Crystal; Symmetry; System; Method; Remark; Result
ordered Si1.5Ge0.5C; I-4m2; +1.5% equibiaxial strain in (100); DFT-PBEsol; -; "density of states N(E) averaged over approximately E_F ± 0.2 eV 0.192 states/eV per atom; Drude ħω_p (rms average over x, y and z) 4.731 eV; ⟨ρλ⟩ (orientational average) 18.76 10⁻¹⁶ Ω m²; strain energy per atom 5.601 meV atom⁻¹; mean biaxial stress (tension positive) 3.576 GPa"
TaRhAgCu; F-43m; -; OFR2; -; "density of states N(E) averaged over approximately E_F ± 0.2 eV 0.921 states/eV per atom; Fermi velocity averaged over the Fermi surface 2.745 10⁵ m/s"
TiSe; P63/mmc; uniaxial ε_[0001] = +1%, ε_⊥ = 0; hybrid DFT (HSE06); -; "density of states N(E) averaged over approximately E_F ± 0.2 eV 0.344 states/eV per atom; Fermi velocity averaged over the Fermi surface 3.100 10⁵ m/s; strain energy per atom 1.369 meV atom⁻¹; uniaxial stress (+ tensile, − compressive) 2.775 GPa"
Cr2Mn; Cmcm; +0.8% equibiaxial strain in (010); DFT-PBEsol; -; "density of states N(E) averaged over approximately E_F ± 0.2 eV 1.230 states/eV per atom; strain energy per atom 2.010 meV atom⁻¹; mean biaxial stress (tension positive) 3.688 GPa"
ScLiGa2; R-3m; fixed ScCuGa2 cell; DFT (LDA); -; "density of states N(E) averaged over approximately E_F ± 0.2 eV 0.404 states/eV per atom; Fermi velocity averaged over the Fermi surface 5.232 10⁵ m/s"
FeCo2AlC; P4/mmm; +2% equibiaxial strain in (100); WC; -; "density of states N(E) averaged over approximately E_F ± 0.2 eV 0.755 states/eV per atom; spin polarisation of the electronic states near the Fermi level -39.20 %; maximum local spin moment 0.789 μ_B"
Ti2AlCu; P4/mmm; -; HSE12; doubtful: a missing or small moment may come from starting with too little spin, or none; "density of states N(E) averaged over approximately E_F ± 0.2 eV 0.771 states/eV per atom; Fermi velocity averaged over the Fermi surface 3.168 10⁵ m/s"
MnNi3Ga2; P-3m1; -; PBEsol+SOC; -; "density of states N(E) averaged over approximately E_F ± 0.2 eV 0.606 states/eV per atom; maximum local spin moment 3.336 μ_B; maximum absolute site-resolved orbital moment m_orb 0.015 μ_B"
MgScZr2; P4mm; -; DFT (LDA); -; "density of states N(E) averaged over approximately E_F ± 0.2 eV 1.209 states/eV per atom; Fermi velocity averaged over the Fermi surface 1.910 10⁵ m/s"
Au3InSb2; I4/mmm; sheared by +5.4% between the [100] and [001] axes; WC; -; density of states N(E) averaged over approximately E_F ± 0.2 eV 0.425 states/eV per atom
SrAuIn2Ge; I4mm; +1% uniaxial strain along [110], other dimensions held; HSE03; -; "density of states N(E) averaged over approximately E_F ± 0.2 eV 0.236 states/eV per atom; strain energy per atom 0.694 meV atom⁻¹; uniaxial stress (+ tensile, − compressive) 0.891 GPa"
In3NAsSb; P3m1; uniaxial ε_[1-100] = +1%, ε_⊥ = 0; HSE12; -; density of states N(E) averaged over approximately E_F ± 0.2 eV 0.133 states/eV per atom
Nb4CP2N; P-3m1; -; r²SCAN+SOC; -; density of states N(E) averaged over approximately E_F ± 0.2 eV 0.429 states/eV per atom
Pt2Pd; I4/mmm; -; r²SCAN+rVV10; -; "density of states N(E) averaged over approximately E_F ± 0.2 eV 1.810 states/eV per atom; Fermi velocity averaged over the Fermi surface 3.469 10⁵ m/s"
TiNi4Ga; F-43m; -; optB88-vdW; -; density of states N(E) averaged over approximately E_F ± 0.2 eV 0.896 states/eV per atom
Ta3Rh5; Cmmm; +1.6% biaxial strain in the (001) plane, other dimensions held; DFT (r2SCAN); -; "density of states N(E) averaged over approximately E_F ± 0.2 eV 0.704 states/eV per atom; strain energy per atom 13.07 meV atom⁻¹; mean biaxial stress (tension positive) 8.337 GPa"
ScZrSi4; F-43m; -; r²SCAN-L; -; density of states N(E) averaged over approximately E_F ± 0.2 eV 0.694 states/eV per atom
BaMg2AgGa; I4mm; fixed BaMg2InGa cell; DFT (r2SCAN); -; "density of states N(E) averaged over approximately E_F ± 0.2 eV 0.795 states/eV per atom; Drude ħω_p (rms average over x, y and z) 3.824 eV; ω_p (basal plane) 3.574 eV; intraband plasma frequency ω_p (E ∥ c) 4.282 eV; ⟨ρλ⟩ (orientational average) 16.93 10⁻¹⁶ Ω m²; resistivity–mean free path product in the basal plane 15.69 10⁻¹⁶ Ω m²"
Nb2WMoC4; Cm; -; hybrid DFT (HSE06); -; density of states N(E) averaged over approximately E_F ± 0.2 eV 0.351 states/eV per atom
cubic BaOsO3; -; -; DFT (r2SCAN); -; density of states N(E) averaged over approximately E_F ± 0.2 eV 0.813 states/eV per atom
Zr4AuGe; I422; -; hybrid DFT (HSE06); -; "density of states N(E) averaged over approximately E_F ± 0.2 eV 0.957 states/eV per atom; isotropic shear modulus μ (Hill approximation) 29.75 GPa; Young's modulus (Voigt–Reuss–Hill average) 82.71 GPa; elastic constant C11 151.6 GPa; elastic constant C12 122.7 GPa; elastic constant C13 106.0 GPa"
Zn2AgB; R3m; -; HISS; doubtful: the k-mesh, or the interpolation on it, may be too coarse; "density of states N(E) averaged over approximately E_F ± 0.2 eV 0.267 states/eV per atom; Fermi velocity averaged over the Fermi surface 8.617 10⁵ m/s"
Nb3Mo3Al2; R32; on the lattice of W3Mo3Al2; DFT-PBEsol; -; density of states N(E) averaged over approximately E_F ± 0.2 eV 0.875 states/eV per atom
Ba2CoSi; R3m; -; BEEF-vdW; -; "density of states N(E) averaged over approximately E_F ± 0.2 eV 1.252 states/eV per atom; Fermi velocity averaged over the Fermi surface 1.949 10⁵ m/s"
1T-NbTe2; -; -; LDA (VWN); -; "density of states N(E) averaged over approximately E_F ± 0.2 eV 0.687 states/eV per atom; Fermi velocity averaged over the Fermi surface 4.255 10⁵ m/s"
MgIr2Ga; P4/mmm; -1.5% equibiaxial strain in (100); r²SCAN+rVV10; -; "density of states N(E) averaged over approximately E_F ± 0.2 eV 0.241 states/eV per atom; Fermi velocity averaged over the Fermi surface 9.814 10⁵ m/s; strain energy per atom 8.458 meV atom⁻¹; mean biaxial stress (tension positive) -6.676 GPa"
ordered In0.75Ga0.25Bi; P-4m2; -; DFT (LDA); -; density of states N(E) averaged over approximately E_F ± 0.2 eV 0.152 states/eV per atom
LaGa2; I41/amd; -; DFT (r2SCAN); -; "density of states N(E) averaged over approximately E_F ± 0.2 eV 0.604 states/eV per atom; Drude ħω_p (rms average over x, y and z) 3.864 eV; ω_p (basal plane) 3.900 eV; intraband plasma frequency ω_p (E ∥ c) 3.790 eV; ⟨ρλ⟩ (orientational average) 16.72 10⁻¹⁶ Ω m²; resistivity–mean free path product in the basal plane 16.60 10⁻¹⁶ Ω m²"
beta-Sn; I41/amd; +1% biaxial strain in the (110) plane; hybrid DFT (HSE06); -; "density of states N(E) averaged over approximately E_F ± 0.2 eV 0.419 states/eV per atom; Fermi velocity averaged over the Fermi surface 14.27 10⁵ m/s; strain energy per atom 1.700 meV atom⁻¹; mean biaxial stress (tension positive) 1.008 GPa"
Y2ZrP3; I4/mmm; -0.5% equibiaxial strain in (001); N12; -; "density of states N(E) averaged over approximately E_F ± 0.2 eV 0.248 states/eV per atom; strain energy per atom 1.122 meV atom⁻¹; mean biaxial stress (tension positive) -1.619 GPa"
Zr2P2O; C2/m; -2% biaxial strain in the (100) plane; vdW-DF-cx; doubtful: the result may owe much to the strain of another method's geometry; density of states N(E) averaged over approximately E_F ± 0.2 eV 0.173 states/eV per atom
HgMn3S2Te2; R3m; -; DFT (LDA); not the ground state; "density of states N(E) averaged over approximately E_F ± 0.2 eV 0.443 states/eV per atom; spin polarisation of the electronic states near the Fermi level -54.08 %; maximum local spin moment 4.715 μ_B"